Calculated properties

1. MnAl6 (space group Cmcm), Au substituting for Mn, 1 in 4: SevenNet-0 (machine-learned potential) ΔE_sub 0.37 eV
2. monoclinic Pb5Sn2Se7 (space group C2/m), (010) surface, t_film = 13.4 Å: DFT-PBEsol conduction band minimum below the vacuum level 3.80 eV
3. tetragonal Ni2AgAl3 (space group P4/mmm), (110) surface, t_film = 6.1 Å: MACE-MPA-0 (machine-learned potential) surface energy 1.26 J/m^2
4. orthorhombic CoPt5 (space group Cmmm), (010) surface, t_film = 5.8 Å: N12 electronic DOS in a window of about ±0.2 eV centered on the Fermi energy 1.466 states/eV per atom, largest on-site spin moment 1.976 μB